First-principles data

1. dissociation of adsorbed CH3CH2OH into adsorbed CH3CHOH and H on F-precovered Ru(0001) (11.8 F atoms per nm²), 1.02 nm² cell: optB88-vdW//rev-vdW-DF2 (remark: the same calculation in rev-vdW-DF2 missed its lab check on clean surfaces' barriers; it binds differently on the clean surface) coverage-induced shift of the transition-state energy from its clean-surface value, both relative to the gas phase 0.40 eV
2. the reaction CH3OH* → CH3* + OH* on Rh(111) precovered with 1.9 (MeCp) per nm², 1.57 nm² cell: optB88-vdW//rev-vdW-DF2 (remark: the same calculation in rev-vdW-DF2 missed its lab check on clean surfaces' barriers; it binds differently on the clean surface; the clean surface's cell may differ in width) coverage-induced shift of the transition-state energy from its clean-surface value, both relative to the gas phase 0.24 eV
3. reaction MoOCl3* + Al* → MoOCl2* + AlCl* on Mo(110) precovered with 14.3 Al per nm², 1.12 nm² cell: optB88-vdW//rev-vdW-DF2 (remark: the same calculation in rev-vdW-DF2 missed its lab check on clean surfaces' barriers; the clean surface's value is doubtful) coverage-induced shift of the transition-state energy from its clean-surface value, both relative to the gas phase 2.48 eV
4. reaction Ir(C2H4)2(Cp)* → Ir(C2H4)2* + (Cp)* on Ir(111) precovered with 5.0 O per nm², 1.61 nm² cell: optB88-vdW//rev-vdW-DF2 (remark: the same calculation in rev-vdW-DF2 missed its lab check on clean surfaces' barriers; the clean surface's value is doubtful; the saddle is mainly another motion than the bond's breaking) coverage-induced shift of the transition-state energy from its clean-surface value, both relative to the gas phase 0.39 eV